HSBr (P21) by rev-vdW-DF2 => enthalpy of formation 0.0 eV/atom
cubic RbCsGe₂Br₆ (Fm3̄m) by HSEsol => V/N 33 Å^3/atom
ilmenite-type lithium metaarsenate by DFT (PBE) => magnetic moment 0.0 μB per atom
CuRhS2 (P3m1) by DFT (r2SCAN) => bulk modulus 121 GPa
orthorhombic SnGa₂Hf₂ (Fdd2) by DFT (r2SCAN) => bulk modulus 118 GPa
Li3Tm2Ir (P4/mmm) by DFT (PBE) => calculated density 7.04 g/cc, formation energy ΔEcp relative to the most competing phases 111 meV per atom, Fermi-level density of states 0.65 per eV per atom
cubic BeCsF₃ (Pm3̄m) by r²SCAN0 => theoretical smallest valence-to-conduction band separation at the same k-point 9.02 eV, calculated density 5.27 g/cc, formation energy ΔEcp relative to the most competing phases 671 meV per atom
LiBaAgS2 (P4/nmm) by hybrid DFT (HSE06) => magnetic moment 0.0 μB per atom
hexagonal LaHCl₂ (P6₃/mmc) by hybrid DFT (HSE06) => V/N 26 Å^3/atom
orthorhombic tin monoxide (Cmcm) by DFT (PBE) => theoretical smallest valence-to-conduction band separation at the same k-point 1.72 eV; vs experiment: SnO (P4/nmm): smallest direct gap 2.5 eV
tetragonal Ba₂SiP₄ (I4̄2d) by hybrid DFT (HSE06) => theoretical Eg 1.6 eV
tetragonal AlCu₂ScY (P4₂/mnm) by DFT (r2SCAN) => enthalpy of formation -0.3 eV/atom
MgCoNi (P3m1) by DFT (r2SCAN) => calculated density 6.04 g/cc, formation energy ΔEcp relative to the most competing phases 33 meV per atom, cohesive energy of the solid 3.76 eV/atom, Fermi-level density of states 0.75 per eV per atom
rhombohedral magnesium aluminate (R3m) by DFT (r2SCAN) => magnetic moment 0.0 μB per atom
Zr2IBrCl2 (P-1) by hybrid DFT (HSE06) => theoretical smallest valence-to-conduction band separation at the same k-point 0.76 eV
tetragonal BiSr₂ (I4/mmm) by r²SCAN+rVV10 => enthalpy of formation -0.9 eV/atom